Na$_2$TlCl$_3$ (space group Pmc2$_1$); BSE on r2SCAN; linear dichroism at the Cl 1s absorption edge 0.11 Mb; BSE core-exciton binding energy of the first Cl K-edge peak -2.3 eV
Ho2CCl2 (space group P-3m1); BSE on r2SCAN; linear dichroism at the Cl 1s absorption edge 0.05 Mb; BSE core-exciton binding energy of the first Cl K-edge peak -3.2 eV